When BC3Sc3 (No. 123) is calculated with DFT-LDA, the density of states within about 0.2 eV of the Fermi energy is 0.304 states/eV per atom.

We ran OFR2 on a (001)-oriented film of CoNi (~8 Å thick ({10-11} of the parent hexagonal lattice)) and found that its net magnetic moment μ is 1.23 Bohr magnetons per atom.

When IrV3Zr2 (No. 166) is calculated with HSE06 hybrid DFT, the single-crystal elastic constant C44 is 97.75 GPa and the Poisson's ratio (Voigt–Reuss–Hill average) is 0.311.

We ran r2SCAN+rVV10 on Cu2O4SiZn(010) (No. 12) (thickness t = 5.6 Å) and found that its theoretical band-gap energy is 1.59 eV.

When Br4CsLi2Rb (No. 44) is calculated with r2SCAN meta-GGA (remark: doubtful), the orientationally averaged effective hole mass (harmonic average) is 1.286 m_e.

When a neutral silicon-on-scandium antisite defect (Si_Sc) in Sc3Si5 (No. 157) (supercell of 24 atoms) is calculated with DFT-LDA (remark: doubtful: the average over energy may be far from the value at the Fermi level itself, and can even change the other way), the density of states within about 0.4 eV of the Fermi energy is 0.367 states/eV per atom.

We ran r2SCANh on AlCrFeHf (No. 216) (remark: doubtful) and found that its theoretical maximum bandgap in the neighbourhood of the Fermi energy is 1.372 eV, its theoretical highest occupied to lowest unoccupied eigenvalue gap is 1.372 eV and its largest single-site spin moment (m_max) is 3.745 Bohr magnetons.

We ran rev-vdW-DF2 on BrCa4Cl3S4Tl4 (No. 160) and found that its formation energy from the elements is -1.70 eV/atom.

We ran DFT (PBEsol) on NiSe2V2O10 (P-1) and found that its lattice parameter along the a axis is 4.828 Å, its b lattice parameter is 6.276 Å and its c-axis length is 6.410 Å.

When AlV3(010) (No. 65) (thickness t = 4.2 Å) is calculated with r2SCAN meta-GGA, the workfunction is 4.77 eV.

We ran TM on BiSc3Te2(110) (No. 139) (thickness t = 8.8 Å) and found that its density of states within about 0.2 eV of the Fermi energy is 0.525 states/eV per atom.

We ran DFT-LDA on a neutral vacant antimony site (Vac_Sb) (site 2 of 3) in Al4In3P4Sb3 (No. 160) (42-atom supercell, referenced to the pure elements) (remark: doubtful: it includes the strain energy of another functional's geometry) and found that its formation energy is 0.10 eV.